DFT results

Formula  Space group  Functional  Result  lab value
Rh₃RuAs₁₂  No. 148  a learned potential, quasi-harmonic to first order, on a structure that the potential relaxed and DFT didn't  coefficient of linear thermal expansion parallel to c at room temperature (machine learning force field) 6.4 ppm/K  -
MoWLu₂N₆  No. 7  r2SCAN+rVV10  atomic volume 12 Å³/atom  -
diplatinum silicide (Pt₂Si)  No. 225  r2SCAN+rVV10  mass density 15.16 g/cm^3; E_coh 6.42 eV atom⁻¹; total density of states (TDOS) at EF 0.654 per eV per atom  Pt2Si (α, ZrH2 type, I4/mmm): density = 15.196 g/cm³ (at 34 at.% Si, X-ray density)
AlTlS₂  No. 140  r2SCAN+rVV10  mass density 5.28 g/cm^3; decomposition energy ΔEd (compound minus competing phases) 30 meV per atom; E_coh 4.08 eV atom⁻¹  -